When MnFeF4 (I41md) is calculated with r2SCAN+rVV10, the largest altermagnetic splitting is 0.04 eV, the mean altermagnetic splitting is 0.016 eV and the lead of the best altermagnetic order over the best other is 18.2 meV per magnetic atom.